Calculated properties

Q: What does HSE06 ΔSCF on r2SCAN+rVV10 geometries give for a W atom (in F5W; bonded to 5 F, and to 2 O of the surface) of reacted WF6 (split into F5W (on Al and O) and F (on Al)) on pristine am-Al₂O₃ surface (coverage = 0.90/nm2) (remark: not checked against measurements; one small patch, and a learned potential made the glass; other products may be lower; less sure, as electrons probably drifted into a level that the hole pulls down; less sure for a transition metal in a compound)?
A: The core-level W 4f7/2 binding-energy shift (relative to W bonded to 6 F in gaseous WF6) is -2.56 eV.

Q: What does PBEsol ΔSCF on r2SCAN+rVV10 geometries give for a W atom (in Cl5W; bonded to 5 Cl, and to O of the surface) of reacted WCl6 (split into Cl5W (on Hf and O) and Cl (on Hf)) on amorphous HfO₂ surface at a coverage of 6.7 OH per nm² (coverage = 0.84/nm2) (remark: not checked against measurements; one small patch, and a learned potential made the glass; other products may be lower; less sure, as electrons probably drifted into a level that the hole pulls down; less sure for a transition metal in a compound)?
A: The core-level W 4f7/2 binding-energy shift (relative to W bonded to 6 Cl in gaseous WCl6) is -2.44 eV.

Q: What does r2SCAN ΔSCF on r2SCAN+rVV10 geometries give for a W atom (in F5W; bonded to 5 F, and to 2 O of the surface) of reacted WF6 (split into F5W (on Ga and O) and F (on Ga)) on clean β-Ga₂O₃(010) surface (coverage = 0.73/nm2) (remark: not checked against measurements; the surface is metastable, as it has a lower form; other products may be lower; less sure, as electrons probably drifted into a level that the hole pulls down; less sure for a transition metal in a compound)?
A: The core-level W 4f7/2 binding-energy shift (relative to W bonded to 6 F in gaseous WF6) is -3.05 eV and the final-state (screening) part of the W 4f7/2 shift (relative to W bonded to 6 F in gaseous WF6) is -2.13 eV.

Q: What does PBEsol ΔSCF on r2SCAN+rVV10 geometries give for a W atom (bonded to 4 N, and to Ru of the surface) of intact adsorbed W(NtBu)2(NMe2)2 on Ru(0001) (clean surface) (coverage = 0.63/nm2) (remark: not checked against measurements; partly dissociated, with a bond stretched by over 18%; at best metastable, as a reacted form is lower; less sure for a transition metal in a compound)?
A: The core-level W 4f7/2 binding-energy shift (relative to W bonded to 4 N in gaseous W(NtBu)2(NMe2)2, after adding the adsorbate-free surface's work function) is -0.53 eV.